Calculated properties

single niobium atom substituted into the rhodium lattice 1.2 Å beneath the (110) face by RPBE on rescaled rev-vdW-DF2 geometries (remark: the same calculation in rev-vdW-DF2 missed its lab check on pure metals) -> substitution energy of Nb for Rh relative to bulk Nb and bulk Rh -2.10 eV, segregation energy relative to the equivalent site 5.2 Å below the surface (negative if this site is favored) -0.22 eV
substitutional silicon on an copper site in a-Cu50Zr50, site-averaged by RPBE on r2SCAN geometries (remark: not checked against measurements; a learned potential made the glass) -> substitutional formation energy referenced to bulk Si and bulk Cu -1.32 eV
one Sc atom filling a single Zr vacancy 4.3 Å beneath the Si-terminated (021) facet of ZrSi2, axes c < a < b by RPBE on rescaled rev-vdW-DF2 geometries (remark: the same calculation in rev-vdW-DF2 missed its lab check on pure metals) -> substitution energy of Sc for Zr relative to bulk Sc and bulk Zr 0.47 eV, segregation energy relative to the equivalent site 4.6 Å below the surface (negative if this site is favored) 0.05 eV
In in place of one Si atom 3.8 Å below the Co/Si-terminated CoSi2(110) surface by RPBE on rescaled rev-vdW-DF2 geometries (remark: the same calculation in rev-vdW-DF2 missed its lab check on pure metals) -> In-on-Si defect formation energy E_f (chemical potentials: gas-phase InH3 − 3/2 H2 for In, elemental solid for Si) 0.25 eV
substitutional Sb on the Si site 2.3 Å below the Mo/Si-terminated (110) surface of tetragonal MoSi2 by rev-vdW-DF2 (remark: this method missed its lab check on pure metals) -> Sb-on-Si defect formation energy E_f (chemical potentials: gas-phase SbH3 − 3/2 H2 for Sb, elemental solid for Si) 0.58 eV, segregation energy relative to the equivalent site 4.5 Å below the surface (negative if this site is favored) -0.02 eV
Pd in place of one Si atom 5.0 Å below the Ni/Si-terminated NiSi(010) surface, axes b < a < c by BEEF-vdW on rescaled rev-vdW-DF2 geometries (remark: the same calculation in rev-vdW-DF2 missed its lab check on pure metals) -> substitution energy of Pd for Si relative to bulk Pd and bulk Si 1.38 eV
S in place of one Ti atom 1.0 Å below the Si-terminated C49-TiSi2(021) surface, axes a < c < b, S relaxes off the site by rev-vdW-DF2 (remark: this method missed its lab check on pure metals; the real surface would probably be partly covered by its own adatoms; metastable, as the impurity lies lower away from the site) -> reaction energy for substituting S for Ti, consuming H2S(g) and releasing H2(g) and Ti(s) 1.83 eV
Ir-substituted NiAl(100) (Al-terminated, one Al → Ir, site depth 2.9 Å) by rev-vdW-DF2 (remark: this method missed its lab check on pure metals; the clean slab may be magnetic) -> substitution energy of Ir for Al relative to bulk Ir and bulk Al 0.71 eV
substitutional yttrium on an tantalum site in a-TaB2, site-averaged by RPBE on r2SCAN geometries (remark: not checked against measurements; a learned potential made the glass) -> substitutional formation energy referenced to bulk Y and bulk Ta 0.45 eV
substitutional beryllium on an tantalum site in a-Ni50Ta50, site-averaged by DFT (r2SCAN) (remark: not checked against measurements; a learned potential made the glass; only 2 sites gave a value) -> substitutional formation energy referenced to bulk Be and bulk Ta -0.04 eV
single S-for-Si substitution in the surface plane of Ti5Si3(0001) with mixed Si/Ti termination by BEEF-vdW on rescaled rev-vdW-DF2 geometries (remark: the same calculation in rev-vdW-DF2 missed its lab check on pure metals) -> reaction energy for substituting S for Si, consuming H2S(g) and releasing H2(g) and Si(s) -2.04 eV
single cobalt atom substituted into the ruthenium lattice 3.0 Å beneath the (10-10) face by rev-vdW-DF2 (remark: this method missed its lab check on pure metals; its moment differs between functionals, so its structure may too; a lower magnetic state may have been missed) -> E_f(Co_Ru) referenced to solid Ru and FM bulk Co 0.42 eV
substitutional hafnium on an titanium site in a-TiSi, site-averaged by DFT (r2SCAN) (remark: not checked against measurements; a learned potential made the glass) -> substitutional formation energy referenced to bulk Hf and bulk Ti 0.05 eV
Co_Cu in the outermost atomic layer of Cu(100) by RPBE on rescaled rev-vdW-DF2 geometries (remark: the same calculation in rev-vdW-DF2 missed its lab check on pure metals) -> E_f(Co_Cu) referenced to solid Cu and FM bulk Co 0.93 eV
substitutional silicon on an niobium site in a-Ni60Nb40, site-averaged by DFT (r2SCAN) (remark: not checked against measurements; a learned potential made the glass; only 2 sites gave a value) -> substitutional formation energy referenced to bulk Si and bulk Nb -0.48 eV
Rh-substituted Al3Ta(110) (Al-terminated, one Al → Rh, site depth 4.0 Å) by rev-vdW-DF2 (remark: this method missed its lab check on pure metals) -> substitution energy of Rh for Al relative to bulk Rh and bulk Al 0.71 eV